Calculated properties

| Crystal | Functional | Formation energy relative to the atom in crystalline Si [eV] | Energy change in the hop [eV] |
|---|---|---|---|
| Si migration along O-Si⁴⁺-O at the Si(001)/SiO₂ interface (model A, around site 31, Si-O-Si angles 161° and 148°) | PET-MAD (a learned potential) | 4.35 | -0.648 |